First-principles data

Q: What does RPBE//r²SCAN+rVV10 give for the reaction O-AlMe(OiPr)* + N2H4 → O-Al(OiPr)(NHNH2)* + CH4 (co-reactant's ligand exchange; following O-H* + AlMe2(OiPr) → O-AlMe(OiPr)* + CH4; the grafted Al is bonded to one O and one OH of the surface) on α-cristobalite SiO2(101) with 4.9 single silanols per nm² (1.63 nm² cell) (remark: not checked against measurements; includes a rearrangement of the surface)?
A: The reactant adsorption energy (negative if bound) is -0.46 eV.

Q: What does RPBE//r²SCAN+rVV10 give for the etch step (*N)2GeF2 + HCl(g) → (*N)GeClF2 + *NH (HCl breaking the Ge-N back bond; once the site has reacted with 1 HF; Ge in place of the reacting Si atom; the site also has a dative bond to *NH2) on β-Si3N4(0001) surface with 6.0 NH2 groups and 6.0 NH groups per nm² (A_cell = 1.50 nm²) (remark: not checked against measurements; a proton is already shared or passed in the adsorbed state)?
A: The reactant adsorption energy (negative if bound) is -0.67 eV.

Task: estimate the RPBE//r²SCAN+rVV10 result for the reaction O-H* + Sb(OEt)3 → O-Sb(OEt)2* + EtOH (first ligand exchange) on α-Al2O3(0001), hydroxylated, 15.3 bridging OH groups/nm² (in-plane supercell area 1.37 nm²) (remark: not checked against measurements).
Answer: adsorption energy before reaction (negative if bound) 0.22 eV, reaction energy from separated reactants to separated products 0.42 eV, reaction energy at the most stable site found, from separated reactants to separated products 0.15 eV, product-complex energy relative to the separated reactants (products adsorbed, not yet desorbed) 1.02 eV and desorption energy E_des (gaseous product) -0.60 eV

Task: estimate the rev-vdW-DF2//r²SCAN+rVV10 result for the reaction O-H* + ZnEt2 → O-ZnEt* + C2H6 (first ligand exchange) on Si0.5Ge0.5(100), each dimer Si-OH/Ge-H, with the orientation alternating between the two sides of the row (in-plane supercell area 1.22 nm²) (remark: not checked against measurements; one random arrangement of the alloy).
Answer: adsorption energy before reaction (negative if bound) -0.65 eV, reaction energy from separated reactants to separated products -1.36 eV, product-complex energy relative to the separated reactants (products adsorbed, not yet desorbed) -1.56 eV and desorption energy E_des (gaseous product) 0.20 eV

Task: estimate the r²SCAN+rVV10 result for the etch step (*Si)(*SiH)2Si• + CH2F2(g) → (*Si)(*SiH)2SiF + CH2F(g) (the dangling bond taking F from CH2F2) on H-Si(110) surface with each top Si atom singly terminated (A_cell = 1.25 nm²) (remark: not checked against measurements).
Answer: reactant adsorption energy (negative if bound) -0.16 eV, reaction energy from separated reactants to separated products -0.66 eV, adsorbed product complex energy with respect to the isolated reactants -0.77 eV and desorption energy E_des of the volatile product 0.12 eV

Q: What does RPBE//r²SCAN+rVV10 give for the reaction AsH2C(CH3)3(g) → AsHC(CH3)3* + H* (dissociative adsorption; AsHC(CH3)3 goes to the Ge rest atom and H to the Ge adatom) at an adatom and the nearest rest atom (bare Ge and bare Ge) on clean germanium (111) surface with a 2×2 array of adatoms (in-plane supercell area 1.66 nm²) (remark: not checked against measurements)?
A: The adsorption energy before reaction (negative if bound) is 0.42 eV and the reaction energy from separated reactants to product is -0.16 eV.

Task: estimate the RPBE//r²SCAN+rVV10 result for the reaction O-H* + AlMe3 → O-AlMe2* + CH4 (first ligand exchange) on 4H-SiC(0001) passivated by one OH per top Si atom (A_cell = 0.98 nm²) (remark: not checked against measurements; on the hexagonally stacked one of this polytype's two terraces).
Answer: reactant adsorption energy (negative if bound) 0.36 eV, reaction energy from separated reactants to separated products -1.51 eV, reaction energy ΔE from non-interacting reactants to adsorbed products, desorption not included -1.39 eV and desorption energy of the gaseous byproduct -0.12 eV

Q: What does rev-vdW-DF2//r²SCAN+rVV10 give for the ligand transfer F* + Hacac → acac* + HF, which hands acac to a top Al atom (originally bonded to 3 N and 3 F) on AlN(0001) with F at three quarters of a monolayer relative to the top Al layer (1.33 nm² slab cell) (remark: not checked against measurements; the polar slab has an unscreened field)?
A: The adsorption energy before reaction (negative if bound) is -3.30 eV, the final-state energy before desorption, relative to the separated reactants is -3.18 eV and the overall reaction energy for the lowest-energy surface structure found, separated reactants to separated products is -1.87 eV.